DFT results

Within r2SCAN, a Zn atom (bonded to 4 O; to 5 O without the defect; 2.54 Å from the defect) at an O vacancy (charge 0; the missing O was bonded to 1 In and 3 Zn; nearest metals Zn at 1.6 Å, Zn at 1.8 Å, In at 1.9 Å, Zn at 2.5 Å and Ga at 3.3 Å) in am-InGaZnO₄ (remark: such values missed their lab check; a learned potential made the glass) is found to have a ⁶⁷Zn quadrupolar coupling constant C_Q of -24.0 MHz and a η_Q of 0.76.